According to r²SCAN, CaAlTeBr$_3$ in P3m1 has a V/N of 34.2 Å^3/atom.
At the vdW-DF3-opt2 level, rutile-type IrO$_2$ shows a mass density of 11.60 g/cm³, a decomposition energy (negative if stable) of -196 meV/atom and a density of states at the Fermi energy of 0.48 per eV per atom. In experiments on IrO2 (P42/mnm), the density is 11.7 g/cm³.
According to r²SCAN+D4, ZnGeClF3 in Pnma has a theoretical energy band gap of 4.78 eV.
According to GW (G₀W₀@r²SCAN), SnGeO$_3$ in R$\bar{3}$ (start: r²SCAN) has a theoretical energy band gap of 4.05 eV.
According to r²SCAN, for the best-conducting or the mean polarisation, BiPtSe in P213 has a lowest plasmon energy (best-conducting or mean polarization) of 18.53 eV.
According to r²SCAN, cubic YHO in F$\bar{4}$3m has a theoretical smallest direct gap of 4.62 eV.
According to HSE, PrInO$_3$ in Pnma (remark: 4f levels left out) has a theoretical energy band gap of 4.21 eV.
According to phonons alone in PBEsol, at 300 K, Na$_2$Ca$_2$N in P$\bar{3}$m1 has an electron MFP at room temperature of 26.6 nm.